Calculated properties

| Formula | Symmetry | System | Functional | Remark | Result |
|---|---|---|---|---|---|
| sodium orthoplumbate(101) surface | P-1, No. 2 | - | r2SCAN+rVV10 | - | ionisation energy 4.75 eV |
| zinc fluorogermanate | Fm-3m, No. 225 | - | DFT (r2SCAN) | - | E_f -2.62 eV atom⁻¹ |
| Cu2O | Pn-3m | P on O's site | the study of a defect (r2SCAN, against HSE06's band edges) | - | E_form (mid-gap Fermi level, growth conditions favoring the defect) 5.56 eV |
| CoIn3Al8Sb12 | P1 | - | r2SCAN+rVV10 | - | G 23 GPa; elastic modulus (E) 60 GPa |
| G-phase Zr6Ni16Ge7(110) surface | - | - | RPBE | on the Zr2Ni8Ge3 side of (110) | E_a(CO2(g) dissociative adsorption, RPBE) 0.00 eV |
| Cu2BeGeTe4 | I-4, No. 82 | - | HSE06+D3 | - | calculated direct band gap 1.23 eV; calculated E_g (with SOC) 0.65 eV; density 6.12 g/cc; decomposition energy (negative if stable) -10 meV/atom |
| YNi4As2 | P4_2/mnm, No. 136 | - | DFT (r2SCAN) | - | volume per atom 13.9 Å³/atom |
| Rb2WF6 | P-3m1, No. 164 | - | r2SCAN+U | - | E_f -2.97 eV atom⁻¹ |
| Al12Si(110) surface | Im-3, No. 204 | - | DFT (r2SCAN) | - | surface energy σ 0.85 J/m2 |
| Ag6ZnGa(112) surface | P4/mmm, No. 123 | - | DFT (r2SCAN) | on (112), next to Ag and Ga | E_a(O2* dissociation, r2SCAN) 0.10 eV; TS energy for O2 bond scission calculated with the r2SCAN meta-GGA -0.867 eV; adsorption energy ΔE_ads of O2 dissociated into neighboring fragments, calculated with r2SCAN -2.99 eV |
| BiIn7Ga24O48 | Cm, No. 8 | - | B3LYP | - | E_f -1.82 eV atom⁻¹ |
| cubic yttrium sesquioxide | Ia-3, No. 206 | Vac_O (q = 0) defect, oxygen-rich environment | DFT (r2SCAN) | - | E_form 7.02 eV |